We ran r2SCAN on tetragonal P42/nmc HfO2 with Gd substituting 6.25% of the cation sites and charge-compensating vacancies on 1.56% of the O sites (polar-phase (111) in-plane lattice, ε_∥ = +3%, this phase in its lowest-energy epitaxial orientation, single quasirandom Hf30Gd2O63 supercell) (remark: the same calculation in r2SCAN+rVV10 missed its lab check; the tetragonal cell is distorted, and is tetragonal only on average) and found that its average clamped static dielectric constant is 28.0, its strain-clamped static relative permittivity normal to the film, c axis at about 55° to the normal is 23.7, its lowest principal static κ at fixed strain is 19.0, its intermediate principal component of the static permittivity tensor (clamped) is 28.8 and its largest principal low-frequency dielectric constant, clamped (fixed strain) is 36.3.